Simulation summary

At the r2SCAN+rVV10 level, the band of the bend of OH bonded to Si (mixed with the rock of CH3 bonded to Si; the lower in wavenumber of 2 such; one mode per cell) at the reacting site after the step O-H* + SiMe3(NMe2) → O-SiMe3* + HNMe2 on α-quartz SiO2(0001) (9.7 geminal silanols nm⁻²) (1.4 nm² supercell) (remark: not checked against measurements; the product may have lower forms) shows an IR intensity per cell with the field normal to the surface of 23 km/mol. At the r2SCAN+rVV10 level, the band of the N-C stretch of CH2 bonded to C and N (mixed with the C-C stretch of CH3 bonded to C; rock of CH3 bonded to C; the lower in wavenumber of 2 such; one mode per cell) at the reacting site before the step N-Hf(NH2)(NEtMe)2* + NH3 → N-Hf(NH2)2(NEtMe)* + HNEtMe (earlier: Hf(NEtMe)4 binds at N-H and loses NEtMe as HNEtMe, then NH3 replaces the grafted group's NEtMe with NH2, releasing HNEtMe) on β-Si3N4(0001) with 6.0 NH2 and 6.0 NH per nm² (1.5 nm² cell) (remark: not checked against measurements) shows an IR intensity per cell with the field normal to the surface of 0.7 km/mol.